[PBEsol-1/2] Mg2SnO4 in Cmc21: direct–fundamental bandgap difference ΔEg (PBEsol-1/2) = 0.10 eV